Relaxed structures from a DFT study of the reaction ScCp2Cl* → ScCp2* + Cl* on Al/Sc-terminated Al3Sc(111) precovered with 2.5 (Cp) per nm²

They can include metastable forms and reference structures, such as a clean host or a free molecule. Learned potentials proposed many of the starting structures, and made any amorphous part.

A slab (Al84C25H25Sc28), relaxed in rev-vdW-DF2 with the first 56 atoms held:
162
Lattice="15.3199 0 0 -7.66 13.2674 0 0 0 27.5" pbc="T T F"
Sc 0 0 6
Al 7.66 0 6
Al 2.736 0.948 6
Al 10.396 0.948 6
Sc 5.471 1.895 6
Al 13.131 1.895 6
Al 0.547 2.843 6
Al 8.207 2.843 6
Al 3.283 3.791 6
Sc 10.943 3.791 6
Al -1.641 4.738 6
Al 6.019 4.738 6
Sc 1.094 5.686 6
Al 8.754 5.686 6
Al -3.83 6.634 6
Al 3.83 6.634 6
Al -1.094 7.581 6
Sc 6.566 7.581 6
Al 1.641 8.529 6
Al 9.301 8.529 6
Sc -3.283 9.477 6
Al 4.377 9.477 6
Al -0.547 10.424 6
Al 7.113 10.424 6
Al -5.471 11.372 6
Sc 2.189 11.372 6
Al -2.736 12.32 6
Al 4.924 12.32 6
Al 6.019 0.316 8.364
Al 13.678 0.316 8.364
Al 1.094 1.264 8.364
Sc 8.754 1.264 8.364
Al 3.83 2.211 8.364
Al 11.49 2.211 8.364
Sc -1.094 3.159 8.364
Al 6.566 3.159 8.364
Al 1.641 4.107 8.364
Al 9.301 4.107 8.364
Sc 4.377 5.054 8.364
Al 12.037 5.054 8.364
Al -0.547 6.002 8.364
Al 7.113 6.002 8.364
Al 2.189 6.95 8.364
Sc 9.848 6.95 8.364
Al -2.736 7.897 8.364
Al 4.924 7.897 8.364
Sc 0 8.845 8.364
Al 7.66 8.845 8.364
Al -4.924 9.793 8.364
Al 2.736 9.793 8.364
Al -2.189 10.74 8.364
Sc 5.471 10.74 8.364
Al 0.547 11.688 8.364
Al 8.207 11.688 8.364
Sc -4.377 12.636 8.364
Al 3.283 12.636 8.364
Sc 12.035 0.638 10.723
Sc 2.197 2.535 10.712
Al 12.626 3.475 10.746
Sc 7.665 4.423 10.71
Al 10.396 5.401 10.744
Sc -2.183 6.322 10.731
Al -4.383 8.187 10.744
Sc 3.29 8.22 10.698
Sc 8.762 10.101 10.713
Sc -1.104 12.002 10.72
Al 4.386 0.642 10.82
Al -0.541 1.569 10.813
Al 7.101 1.587 10.818
Al 9.812 2.492 10.759
Al 4.935 3.472 10.816
Al 0.011 4.446 10.809
Al 2.728 5.39 10.817
Al 5.483 6.325 10.824
Al 0.554 7.257 10.809
Al 8.201 7.265 10.824
Al 6.039 9.146 10.798
Al -1.593 9.156 10.752
Al 1.103 10.131 10.813
Al -3.853 11.102 10.755
Al 3.817 11.059 10.8
Al 6.586 12.022 10.789
Al -6.041 12.95 10.803
Al 1.645 12.941 10.809
Al 2.72 0.87 13.046
Sc 10.944 3.798 13.036
Sc -3.274 9.48 13.039
Al 4.958 12.257 13.029
Al 7.703 0.054 13.06
Al 13.098 1.98 13.137
Al 0.49 2.878 13.054
Al 3.305 3.873 13.08
Al -1.697 4.679 13.129
Al 5.975 4.751 13.082
Al 8.862 5.664 13.119
Al 3.868 6.612 13.116
Al -1.113 7.683 13.132
Al 9.43 8.504 13.105
Al 1.59 8.555 13.053
Al 4.448 9.492 13.061
Al 7.071 10.469 13.053
Al -2.797 12.258 13.13
Al 10.36 1.029 13.154
Al 8.256 2.837 13.182
Al -0.578 10.39 13.172
Al -5.427 11.362 13.192
Al -3.812 6.635 13.298
Sc 5.434 1.883 13.609
Sc 1.044 5.716 13.633
Sc 6.655 7.591 13.621
Sc 2.209 11.394 13.609
Sc 15.289 0.034 13.662
C 4.386 0.992 15.75
H 9.194 7.235 15.706
C 8.121 7.42 15.712
C 13.971 0.229 15.822
H 3.565 0.282 15.767
C 5.759 0.634 15.783
C -0.445 1.321 15.819
H -0.733 2.368 15.84
C 4.3 2.407 15.822
H -1.208 4.756 15.843
C -0.224 5.221 15.794
C 7.11 6.429 15.825
C 0.026 6.62 15.792
H -0.732 7.4 15.84
C 7.495 8.694 15.761
H 8.023 9.644 15.78
C 2.73 10.278 15.809
C 3.501 11.469 15.789
H 4.583 11.515 15.832
C 2.61 12.572 15.829
H -1.538 12.878 15.828
H 12.889 0.319 15.854
H 10.543 0.355 15.913
C 0.872 0.801 15.901
C 6.525 1.828 15.894
C 5.621 2.92 15.913
H 3.388 2.994 15.896
C 1.028 4.553 15.88
H 7.3 5.361 15.895
C 2.048 5.537 15.94
C 1.432 6.813 15.879
C 6.098 8.489 15.924
H 3.139 9.273 15.86
C 1.358 10.642 15.877
C 1.287 12.058 15.883
C 7.071 12.3 15.922
H 1.78 1.386 15.999
H 7.604 1.892 16.012
H 1.172 3.483 15.988
C 5.859 7.091 15.963
H 1.934 7.767 15.987
H 0.517 9.96 15.98
H 6.671 11.297 16.027
C -6.877 12.652 15.969
H 0.389 12.652 16.009
H 5.878 3.965 16.055
H 3.11 5.343 16.074
H 4.896 6.616 16.131
H 5.352 9.265 16.067
H -6.045 11.963 16.104
